rhombohedral Rb2KAg3Sb2 in R-3m
functional: PET-OMat-S (machine-learned potential)
compression modulus: 16 GPa

trigonal ordered In0.5Ga0.5S0.5Se0.5 in P3m1
functional: LDA
compression modulus: 33 GPa

monoclinic LaPt4CuGa2 in C2/m
functional: SevenNet-l3i5 (machine-learned potential)
compression modulus: 136 GPa

rhombohedral Sr2AuAl in R3m
functional: MACE-MPA-0 (machine-learned potential)
compression modulus: 19 GPa

hexagonal BaZnIn in P-6m2
functional: PET-OMAD-S (machine-learned potential)
compression modulus: 30 GPa

Sc3Sb2Te in P-3m1
functional: r²SCAN
compression modulus: 68 GPa

orthorhombic TaRuNiPt in Pmmm
functional: SevenNet-0 (machine-learned potential)
compression modulus: 253 GPa

rhombohedral Pt2Pb5 in R-3m, constrained to the Pt2Sn5 lattice
functional: PET-OMAD-S (machine-learned potential)
compression modulus: 122 GPa

cubic Pd3Al7 in Im-3m
functional: SevenNet-l3i5 (machine-learned potential)
compression modulus: 121 GPa

Pt2Cu3 in I4/mmm
functional: EAM (force field)
remark: doubtful: it relaxed to a cell whose proportions differ from the given one's by over 8%
compression modulus: 168 GPa

BaCa2AlO4F in I4/mcm
functional: SevenNet-0 (machine-learned potential)
compression modulus: 95 GPa

Cs2LuScS4 in R-3m
functional: PBEsol
compression modulus: 49 GPa